crystal; space group; system; theory; result
Br2Mn; -; 2D sheet, in-plane εxx = εyy = +1.5%; DFT (PBEsol); net magnetic moment μ 1.67 μ_B/atom
InNiO5Sr2; Ima2; -; DFT (r2SCAN); maximum local spin moment 1.230 Bohr magnetons